Calculated properties

* Ba3In (P6_3/mmc, hexagonal): r²SCAN volume-normalized absorption cross section of a small nanosphere in water (400–700 nm) 24 μm²/μm³, volume-normalized absorption cross section of a small nanosphere in water (700–1350 nm) 7.1 μm²/μm³
* Zr4TaGa3 (I4/mcm, tetragonal): r²SCAN shortest Ga–Ga distance 2.68 angstrom, shortest Ta–Ta distance 2.68 angstrom, first-neighbor distance r(Ta–Ga) 2.74 angstrom, first-neighbor distance r(Zr–Ga) 2.87 angstrom
* Ta3SeI7 (P63mc): r2SCAN+rVV10 shifted to the HSE06 gap computed absorption onset relative to the band gap 0.09 eV, direct optical absorption onset E_onset at 10 μm⁻¹ 1.62 eV, direct contribution to the absorption coefficient at 589 nm 8.3 per μm, theoretical maximum power conversion efficiency of a 0.5 μm thick solar cell from direct absorption 30.7 %
* Ta5V5Si6 (Amm2, orthorhombic): r²SCAN formation energy per atom -0.65 eV/atom
* Y2Pd3PtAl4 (P-4m2, tetragonal): r²SCAN average Bader charge of Y 1.79 e, average Bader charge of Pd -2.50 e, average Bader charge of Pt -2.42 e, average Bader charge of Al 1.59 e
* silver(I) selenate (Fddd, orthorhombic): r²SCAN formation energy per atom -0.54 eV/atom; vs lab value: formation enthalpy -420.5 kJ/mol (298 K)
* ZrPd3Au4 (Immm, orthorhombic): r²SCAN ρ × λ (worst axis) 33.5 ×10⁻¹⁶ Ω m²
* LaAg5Al7 (Imm2): r²SCAN (remark: metallic, and in good metals electrons carry most of the heat) Pugh's ductility index (B/G) 1.77, longitudinal acoustic velocity 5.27 km/s, shear-wave speed c_s 2.99 km/s, Debye-averaged speed of sound 3.33 km/s, Debye temp. 378 K, minimum phonon thermal conductivity 0.91 W/(m K)
* IrAu3Zn4 (P4/mmm): r²SCAN elastic stiffness constant C11 178 GPa, elastic stiffness constant C12 145 GPa, elastic stiffness constant C13 142 GPa, elastic stiffness constant C33 166 GPa, elastic stiffness constant C44 62.3 GPa, elastic stiffness constant C66 69.8 GPa
* LaAuAsF (P4/nmm): r²SCAN La 5d partial density of states at the Fermi level per eV per La atom 0.003, La 4f partial density of states at the Fermi level per eV per La atom 0.004, Au 5d partial density of states at the Fermi level per eV per Au atom 0.004, As 4s partial density of states at the Fermi level per eV per As atom 0.00, As 4p partial density of states at the Fermi level per eV per As atom 0.015, F 2p partial density of states at the Fermi level per eV per F atom 0.00
* BaIrIn6 (P4/mmm): r²SCAN density of states at the Fermi level 0.35 per eV per atom
* La3BiS2 (P-3m1): r2SCAN+rVV10 reflectance at a wavelength of 450 nm 31 %, reflectance at a wavelength of 550 nm 26 %, reflectance at a wavelength of 633 nm 24 %, reflectance at a wavelength of 650 nm 25 %
* AuSBr (P2_1/c, monoclinic): r2SCAN+rVV10 size of the Br NMR quadrupolar coupling C_Q 359 MHz, highest zero-field quadrupole resonance frequency of the Br nuclei 180 MHz
* BaCo2O4 (Pmmn, orthorhombic): r2SCAN+U net magnetization 0.00 Bohr magnetons per atom
* Sr3Rh2Pd2Sb4 (P-3m1, trigonal): r2SCAN+rVV10 atomic volume 25.9 A^3/atom
* Ni7Si3 (C2/m): r²SCAN absorptive part of the interband relative permittivity at 0.5 eV 48, absorptive part of the interband relative permittivity at 0.75 eV 50, absorptive part of the interband relative permittivity at 1 eV 42, absorptive part of the interband relative permittivity at 1.25 eV 31, absorptive part of the interband relative permittivity at 1.5 eV 28, absorptive part of the interband relative permittivity at 2 eV 19
* Hf2PbC (P63/mmc): r²SCAN incompressibility 134 GPa
* PdAu5Ga4 (C2/m): r²SCAN absorptive part of the interband relative permittivity at 0.5 eV 105, absorptive part of the interband relative permittivity at 0.75 eV 75, absorptive part of the interband relative permittivity at 1 eV 40, absorptive part of the interband relative permittivity at 1.25 eV 26, absorptive part of the interband relative permittivity at 1.5 eV 22, absorptive part of the interband relative permittivity at 2 eV 14
* CsMgCoH6 (P312, trigonal): r²SCAN electric field gradient V_zz at Cs -16.6 ×10²¹ V/m², (V_xx − V_yy)/V_zz at the Cs site 0.00, size of the Cs NMR quadrupolar coupling C_Q 1.38 MHz, highest zero-field quadrupole resonance frequency of the Cs nuclei 0.295 MHz, electric field gradient V_zz at Mg 3.02 ×10²¹ V/m², (V_xx − V_yy)/V_zz at the Mg site 0.00
* CrMnNi2 (I-4m2, tetragonal): r²SCAN Cr local moment -2.93 Bohr magnetons, Mn local moment 3.41 Bohr magnetons
* Zr4Co7Ge6 (Im-3m, cubic): r²SCAN volume-normalized absorption cross section of a small nanosphere in water (400–700 nm) 11 μm²/μm³, volume-normalized absorption cross section of a small nanosphere in water (700–1350 nm) 3.1 μm²/μm³
* Sr2PtAg (P4/mmm, tetragonal): r²SCAN formation energy per atom -0.55 eV/atom
* Rh3Zn2Sn (P-3m1, trigonal): r²SCAN ρ × λ (worst axis) 26.5 ×10⁻¹⁶ Ω m²
* BaAgAu2Zn2 (P-3m1, trigonal): r²SCAN average QTAIM atomic volume of Ba 27.7 Å^3, average QTAIM atomic volume of Ag 18.3 Å^3, average QTAIM atomic volume of Au 27.7 Å^3, average QTAIM atomic volume of Zn 15.6 Å^3